DFT results

With r2SCANh, we obtain for Ni3Li2O6 (space group C2/m, #12) a volume of 8.9 Å³ per atom.

Calculations on Pt3BiSe5 (space group P31c, #159) with r²SCAN yield a volume of 22.1 Å³ per atom.